DFT results

A Ga atom (bonded to 4 O; 3.17 Å from the defect) at an O vacancy holding two H (charge +2; as one H on metal and a hydroxyl; the missing O was bonded to 2 In and 1 Zn; nearest metals In at 2.1 Å, Zn at 2.1 Å, In at 2.2 Å, Ga at 2.9 Å and Zn at 3.4 Å) in amorphous InGaZnO4 (cooled at 3 K/ps) was studied in r2SCAN (remark: not checked against measurements; a learned potential made the glass; without the cell's charged background, about 0.2 eV higher per unit of positive charge; with the core hole its sign may differ), where its initial-state Ga 1s binding-energy shift (relative to its element's mean in the defect-free film) equals 0.08 eV and its initial-state Ga 1s binding-energy shift (relative to the same atom without the defect) equals 0.08 eV.